First-principles data

gas-phase reaction MoOCl3 → MoOCl2 + Cl by a collision-limit estimate on PBE0-D3(BJ) (remark: not checked against measurements) -> log10 of an upper bound on the high-pressure rate constant in s⁻¹ at 200 °C -19.4, log10 of an upper bound on the high-pressure rate constant in s⁻¹ at 300 °C -13.1, log10 of an upper bound on the high-pressure rate constant in s⁻¹ at 400 °C -8.7
gas-phase reaction AlH2(OH) → AlH(OH) + H by a collision-limit estimate on PBE0-D3(BJ) (remark: not checked against measurements) -> log10 of an upper bound on the high-pressure rate constant in s⁻¹ at 200 °C -20.1, log10 of an upper bound on the high-pressure rate constant in s⁻¹ at 300 °C -13.7, log10 of an upper bound on the high-pressure rate constant in s⁻¹ at 400 °C -9.2
gas-phase reaction ScCp2(NHMe) → ScCp2 + NHMe by a collision-limit estimate on PBE0-D3(BJ) (remark: not checked against measurements) -> log10 of an upper bound on the high-pressure rate constant in s⁻¹ at 200 °C -17.5, log10 of an upper bound on the high-pressure rate constant in s⁻¹ at 300 °C -11.0, log10 of an upper bound on the high-pressure rate constant in s⁻¹ at 400 °C -6.5
gas-phase reaction Ti(GeH3)Cl3 → TiCl3 + GeH3 by a collision-limit estimate on r2SCAN-D4//PBE0-D3(BJ) (remark: not checked against measurements) -> log10 of an upper bound on the high-pressure rate constant in s⁻¹ at 200 °C -0.6, log10 of an upper bound on the high-pressure rate constant in s⁻¹ at 300 °C 2.6, log10 of an upper bound on the high-pressure rate constant in s⁻¹ at 400 °C 4.9
gas-phase reaction [ScF3]2 → 2 ScF3 by a collision-limit estimate on r2SCAN-D4//PBE0-D3(BJ) (remark: not checked against measurements) -> log10 of an upper bound on the high-pressure rate constant in s⁻¹ at 200 °C -7.9, log10 of an upper bound on the high-pressure rate constant in s⁻¹ at 300 °C -3.3, log10 of an upper bound on the high-pressure rate constant in s⁻¹ at 400 °C -0.1
gas-phase reaction Nb(SiMe3)Cl4 → NbCl4 + SiMe3 by a collision-limit estimate on PBE0-D3(BJ) (remark: not checked against measurements) -> log10 of an upper bound on the high-pressure rate constant in s⁻¹ at 200 °C 2.4, log10 of an upper bound on the high-pressure rate constant in s⁻¹ at 300 °C 5.3, log10 of an upper bound on the high-pressure rate constant in s⁻¹ at 400 °C 7.3
gas-phase reaction IrCl2 → IrCl + Cl by a collision-limit estimate on ωB97M-V//PBE0-D3(BJ) (remark: not checked against measurements; spin-orbit coupling is treated only roughly) -> log10 of an upper bound on the high-pressure rate constant in s⁻¹ at 200 °C -26.6, log10 of an upper bound on the high-pressure rate constant in s⁻¹ at 300 °C -19.0, log10 of an upper bound on the high-pressure rate constant in s⁻¹ at 400 °C -13.7
gas-phase reaction AlH2(tBu) → AlH2 + tBu by a collision-limit estimate on PBE0-D3(BJ) (remark: not checked against measurements) -> log10 of an upper bound on the high-pressure rate constant in s⁻¹ at 200 °C -10.6, log10 of an upper bound on the high-pressure rate constant in s⁻¹ at 300 °C -5.5, log10 of an upper bound on the high-pressure rate constant in s⁻¹ at 400 °C -2.0
gas-phase reaction ZnMe(acac) → ZnMe + acac, acac: acetylacetonato by a collision-limit estimate on r2SCAN-D4//PBE0-D3(BJ) (remark: not checked against measurements) -> log10 of an upper bound on the high-pressure rate constant in s⁻¹ at 200 °C -25.0, log10 of an upper bound on the high-pressure rate constant in s⁻¹ at 300 °C -17.3, log10 of an upper bound on the high-pressure rate constant in s⁻¹ at 400 °C -11.9
the gas-phase reaction SbBr2 → SbBr + Br by a collision-limit estimate on PBE0-D3(BJ) (remark: not checked against measurements) -> log10 of an upper bound on the high-pressure rate constant in s⁻¹ at 200 °C -14.0, log10 of an upper bound on the high-pressure rate constant in s⁻¹ at 300 °C -8.9, log10 of an upper bound on the high-pressure rate constant in s⁻¹ at 400 °C -5.3
the gas-phase reaction BiH2(OH) → BiH2 + OH by a collision-limit estimate on PBE0-D3(BJ) (remark: not checked against measurements) -> log10 of an upper bound on the high-pressure rate constant in s⁻¹ at 200 °C -12.7, log10 of an upper bound on the high-pressure rate constant in s⁻¹ at 300 °C -7.5, log10 of an upper bound on the high-pressure rate constant in s⁻¹ at 400 °C -3.8
gas-phase reaction SF4 → SF3 + F by a collision-limit estimate on PBE0-D3(BJ) (remark: not checked against measurements) -> log10 of an upper bound on the high-pressure rate constant in s⁻¹ at 200 °C -23.5, log10 of an upper bound on the high-pressure rate constant in s⁻¹ at 300 °C -16.2, log10 of an upper bound on the high-pressure rate constant in s⁻¹ at 400 °C -11.1
gas-phase reaction CrCp(CO)2(NO) → CrCp(CO)(NO) + CO by a collision-limit estimate on ωB97M-V//PBE0-D3(BJ) (remark: not checked against measurements; unsure, as CCSD(T) disagrees; spin-contaminated; a ground state's spin is unsure) -> log10 of an upper bound on the high-pressure rate constant in s⁻¹ at 200 °C 6.4, log10 of an upper bound on the high-pressure rate constant in s⁻¹ at 300 °C 8.6, log10 of an upper bound on the high-pressure rate constant in s⁻¹ at 400 °C 10.1
gas-phase reaction Hf(NMe2)3(hmds) → Hf(NMe2)3 + hmds, hmds: bis(trimethylsilyl)amido by a collision-limit estimate on ωB97M-V//PBE0-D3(BJ) (remark: not checked against measurements) -> log10 of an upper bound on the high-pressure rate constant in s⁻¹ at 200 °C -32.8, log10 of an upper bound on the high-pressure rate constant in s⁻¹ at 300 °C -23.3, log10 of an upper bound on the high-pressure rate constant in s⁻¹ at 400 °C -16.7
the gas-phase reaction HfCl4(OH2) → HfCl4 + H2O by a collision-limit estimate on CCSD(T)//PBE0-D3(BJ) (remark: not checked against measurements) -> log10 of an upper bound on the high-pressure rate constant in s⁻¹ at 200 °C 9.6, log10 of an upper bound on the high-pressure rate constant in s⁻¹ at 300 °C 10.7, log10 of an upper bound on the high-pressure rate constant in s⁻¹ at 400 °C 11.4
gas-phase reaction Se(tBu)2 → Se(tBu) + tBu by a collision-limit estimate on r2SCAN-D4//PBE0-D3(BJ) (remark: not checked against measurements) -> log10 of an upper bound on the high-pressure rate constant in s⁻¹ at 200 °C -2.4, log10 of an upper bound on the high-pressure rate constant in s⁻¹ at 300 °C 1.6, log10 of an upper bound on the high-pressure rate constant in s⁻¹ at 400 °C 4.3
gas-phase reaction ScCl2(SH) → ScCl2 + SH by a collision-limit estimate on r2SCAN-D4//PBE0-D3(BJ) (remark: not checked against measurements) -> log10 of an upper bound on the high-pressure rate constant in s⁻¹ at 200 °C -25.0, log10 of an upper bound on the high-pressure rate constant in s⁻¹ at 300 °C -17.7, log10 of an upper bound on the high-pressure rate constant in s⁻¹ at 400 °C -12.5
gas-phase reaction TaF2(OH)3 → TaF(OH)3 + F by a collision-limit estimate on ωB97M-V//PBE0-D3(BJ) (remark: not checked against measurements) -> log10 of an upper bound on the high-pressure rate constant in s⁻¹ at 200 °C -46.4, log10 of an upper bound on the high-pressure rate constant in s⁻¹ at 300 °C -35.0, log10 of an upper bound on the high-pressure rate constant in s⁻¹ at 400 °C -27.0
the gas-phase reaction LaCp2(OiPr) → LaCp2 + OiPr by a collision-limit estimate on r2SCAN-D4//PBE0-D3(BJ) (remark: not checked against measurements) -> log10 of an upper bound on the high-pressure rate constant in s⁻¹ at 200 °C -32.3, log10 of an upper bound on the high-pressure rate constant in s⁻¹ at 300 °C -23.5, log10 of an upper bound on the high-pressure rate constant in s⁻¹ at 400 °C -17.3
gas-phase reaction [Mg(NEt2)2]2 → 2 Mg(NEt2)2 by a collision-limit estimate on ωB97M-V//PBE0-D3(BJ) (remark: not checked against measurements) -> log10 of an upper bound on the high-pressure rate constant in s⁻¹ at 200 °C -4.1, log10 of an upper bound on the high-pressure rate constant in s⁻¹ at 300 °C 0.2, log10 of an upper bound on the high-pressure rate constant in s⁻¹ at 400 °C 3.3
the gas-phase reaction SrEt2 → SrEt + Et by a collision-limit estimate on ωB97M(2)//PBE0-D3(BJ) (remark: not checked against measurements) -> log10 of an upper bound on the high-pressure rate constant in s⁻¹ at 200 °C 0.4, log10 of an upper bound on the high-pressure rate constant in s⁻¹ at 300 °C 3.7, log10 of an upper bound on the high-pressure rate constant in s⁻¹ at 400 °C 5.9
gas-phase reaction AuCl(PH3) → AuCl + PH3 by a collision-limit estimate on ωB97M(2)//PBE0-D3(BJ) (remark: not checked against measurements) -> log10 of an upper bound on the high-pressure rate constant in s⁻¹ at 200 °C -8.3, log10 of an upper bound on the high-pressure rate constant in s⁻¹ at 300 °C -3.8, log10 of an upper bound on the high-pressure rate constant in s⁻¹ at 400 °C -0.6
gas-phase reaction SiH2Br2 → SiHBr2 + H by a collision-limit estimate on PBE0-D3(BJ) (remark: not checked against measurements) -> log10 of an upper bound on the high-pressure rate constant in s⁻¹ at 200 °C -21.9, log10 of an upper bound on the high-pressure rate constant in s⁻¹ at 300 °C -15.1, log10 of an upper bound on the high-pressure rate constant in s⁻¹ at 400 °C -10.3
gas-phase reaction SnH3Br → SnH3 + Br by a collision-limit estimate on PBE0-D3(BJ) (remark: not checked against measurements) -> log10 of an upper bound on the high-pressure rate constant in s⁻¹ at 200 °C -20.2, log10 of an upper bound on the high-pressure rate constant in s⁻¹ at 300 °C -13.8, log10 of an upper bound on the high-pressure rate constant in s⁻¹ at 400 °C -9.4
gas-phase reaction PH2(NiPr2) → PH2 + NiPr2 by a collision-limit estimate on CCSD(T)//PBE0-D3(BJ) (remark: not checked against measurements) -> log10 of an upper bound on the high-pressure rate constant in s⁻¹ at 200 °C -10.0, log10 of an upper bound on the high-pressure rate constant in s⁻¹ at 300 °C -4.9, log10 of an upper bound on the high-pressure rate constant in s⁻¹ at 400 °C -1.3
gas-phase reaction AlF3(NCMe) → AlF3 + MeCN, NCMe: acetonitrile by a collision-limit estimate on CCSD(T)//PBE0-D3(BJ) (remark: not checked against measurements) -> log10 of an upper bound on the high-pressure rate constant in s⁻¹ at 200 °C 3.1, log10 of an upper bound on the high-pressure rate constant in s⁻¹ at 300 °C 5.6, log10 of an upper bound on the high-pressure rate constant in s⁻¹ at 400 °C 7.3
the gas-phase reaction ZnMe(tBu) → ZnMe + tBu by a collision-limit estimate on r2SCAN-D4//PBE0-D3(BJ) (remark: not checked against measurements) -> log10 of an upper bound on the high-pressure rate constant in s⁻¹ at 200 °C -5.3, log10 of an upper bound on the high-pressure rate constant in s⁻¹ at 300 °C -1.0, log10 of an upper bound on the high-pressure rate constant in s⁻¹ at 400 °C 1.9
the gas-phase reaction Hf(OEt)4 → Hf(OEt)3 + OEt by a collision-limit estimate on PBE0-D3(BJ) (remark: not checked against measurements) -> log10 of an upper bound on the high-pressure rate constant in s⁻¹ at 200 °C -31.4, log10 of an upper bound on the high-pressure rate constant in s⁻¹ at 300 °C -22.4, log10 of an upper bound on the high-pressure rate constant in s⁻¹ at 400 °C -16.0
gas-phase reaction [Y(NMe2)3]2 → 2 Y(NMe2)3 by a collision-limit estimate on ωB97M-V//PBE0-D3(BJ) (remark: not checked against measurements) -> log10 of an upper bound on the high-pressure rate constant in s⁻¹ at 200 °C -8.1, log10 of an upper bound on the high-pressure rate constant in s⁻¹ at 300 °C -3.2, log10 of an upper bound on the high-pressure rate constant in s⁻¹ at 400 °C 0.1
gas-phase reaction AlH2(OH) → AlH2 + OH by a collision-limit estimate on PBE0-D3(BJ) (remark: not checked against measurements) -> log10 of an upper bound on the high-pressure rate constant in s⁻¹ at 200 °C -39.6, log10 of an upper bound on the high-pressure rate constant in s⁻¹ at 300 °C -29.7, log10 of an upper bound on the high-pressure rate constant in s⁻¹ at 400 °C -22.7
gas-phase reaction CH3F → CH2F + H by a collision-limit estimate on CCSD(T)//PBE0-D3(BJ) (remark: not checked against measurements) -> log10 of an upper bound on the high-pressure rate constant in s⁻¹ at 200 °C -29.5, log10 of an upper bound on the high-pressure rate constant in s⁻¹ at 300 °C -21.3, log10 of an upper bound on the high-pressure rate constant in s⁻¹ at 400 °C -15.5
gas-phase reaction GeF2 → GeF + F by a collision-limit estimate on ωB97M-V//PBE0-D3(BJ) (remark: not checked against measurements) -> log10 of an upper bound on the high-pressure rate constant in s⁻¹ at 200 °C -44.1, log10 of an upper bound on the high-pressure rate constant in s⁻¹ at 300 °C -33.6, log10 of an upper bound on the high-pressure rate constant in s⁻¹ at 400 °C -26.2